fluorinated monoclinic HfO2(-111) surface (18.3 F/nm²), Al atom (bonded to 2 C, and to F of the surface) of intact adsorbed AlEt3, coverage 0.76 per nm² by HSE06 ΔSCF on r2SCAN+rVV10 geometries (remark: not checked against measurements; the surface is metastable, as it has a lower form; partly dissociated, with a bond stretched by over 18%; a bond of the surface opens) => Al 2p3/2 binding energy shift with respect to Al bound to 3 C in gas-phase triethylaluminum 1.32 eV